Computed values

Within PBEsol ΔSCF on r²SCAN+rVV10 geometries, a C atom (in C10H10LaO3; bonded to H, 2 C and La; C-C 1.42 to 1.51 Å, C-La 2.68 Å) of the adsorbed product of the step O-La(C5H5)2* + O3 → O-La(C5H5)(C5H5O3)* (earlier: LaCp3 binds at O-H and loses Cp as CpH) on SiO2(101) (α-cristobalite, single SiOH: 4.9 nm⁻²) (coverage 0.61 per nm²) (remark: its lab check passed, but had no case like this; the product may have lower forms) is found to have a C 1s core-level binding energy (CLBE, from the surface's pre-adsorption vacuum level, aligned to one measured peak) of 288.64 eV.
Within HSE06 ΔSCF on r²SCAN+rVV10 geometries, a C atom (bonded to 3 H and O) of intact adsorbed MeOH on hydroxylated m-HfO2(001) slab with 7.6 bridge-bonded OH per nm² of surface (coverage 0.95 per nm²) (remark: its lab check passed, but had no case like this) is found to have a C 1s core-level binding energy (CLBE, from the surface's pre-adsorption vacuum level, aligned to one measured peak) of 292.22 eV.